Simulation summary

[r2SCAN+rVV10] P42/nmc tetragonal ZrO2, Mg on 3.12% of cation sites, compensating O vacancies on 1.56% of O sites, in-plane lattice fixed to the polar phase's (001) plane at -3% biaxial strain, most stable orientation of this phase, one Zr31MgO63 special quasirandom structure: effective coordination number of magnesium = 5.2, mean bond length of magnesium atoms = 2.090 Å, effective coordination number of zirconium = 6.7, mean bond length of zirconium atoms = 2.139 Å, effective coordination number of oxygen = 3.4, mean bond length of oxygen atoms = 2.138 Å